Computed values

Hf2N (dihafnium nitride) in P4_2/mnm, No. 136
functional: r2SCAN
formation energy: -1.3 eV per atom

Ca3Mn2W2O12 (calcium manganese tungsten oxide) in P1, No. 1
functional: r²SCAN+U
formation energy: -2.6 eV per atom

Cs4SCl2 in Cmmm, No. 65
functional: r²SCAN+rVV10
formation energy: -1.8 eV per atom

Hg2Ba3KSb2O12 in Pn-3m, No. 224
functional: r²SCAN+rVV10
formation energy: -1.7 eV per atom

ScY2Rb3Se3S3 in Cm, No. 8
functional: r2SCAN
formation energy: -2.0 eV per atom

wurtzite CdS in P63mc
functional: r²SCAN+rVV10
formation energy: -0.8 eV per atom
measured: formation enthalpy -161.9 kJ/mol, or -0.839 eV/atom (single crystal, 298 K)

LuInS2 (lutetium indium sulfide) in R-3m, No. 166
functional: r2SCAN
formation energy: -1.6 eV per atom

Ca4MgS5 (calcium magnesium sulfide) in I4/m, No. 87
functional: r2SCAN
formation energy: -2.3 eV per atom

Ge7Se in C2/m, No. 12
functional: HSE06
formation energy: 0.0 eV per atom

AlGaMgSiN4 in Pc, No. 7
functional: r²SCAN+rVV10
formation energy: -1.3 eV per atom

Cs5SiBiAs2 in P21/m
functional: r2SCAN
formation energy: -0.5 eV per atom

Ir-Sn compound IrSn2 in Fm-3m, No. 225
functional: r²SCAN+rVV10
formation energy: -0.3 eV per atom

RhVO4 in P43
functional: r2SCAN
formation energy: -1.9 eV per atom

Zr4Hf8MgLi3N16 in I4/mmm, No. 139
functional: r2SCAN
formation energy: -1.8 eV per atom

BaCdZnP2 (barium cadmium zinc phosphide) in P3m1, No. 156
functional: r2SCAN
formation energy: -0.7 eV per atom

Be18Si5C14 in P-4m2
functional: r2SCAN
formation energy: -0.3 eV per atom

CuAlTeS in Cc
functional: r2SCAN
formation energy: -0.7 eV per atom

SrFe2Si2 (strontium iron silicide) in I4/mmm, No. 139
functional: r2SCAN
formation energy: -0.3 eV per atom

Al2Ga2Au3CuTe8 in P-4, No. 81
functional: HSE06
formation energy: -0.4 eV per atom

TiGe2O6 in C2/c, No. 15
functional: r2SCAN
formation energy: -2.3 eV per atom

BiBr3 in R-3c
functional: r2SCAN
formation energy: -0.8 eV per atom
measured: BiBr3 (P21/c): formation enthalpy -276 kJ/mol (298 K)

Mo3GeSi5 in Fmm2, No. 42
functional: PBEsol
formation energy: -0.5 eV per atom

Zr-Nb-Al compound ZrNbAl6 in P4/mmm, No. 123
functional: r2SCAN
formation energy: -0.5 eV per atom

TiPo2O6 in Pbcn, No. 60
functional: HSE06
formation energy: -1.7 eV per atom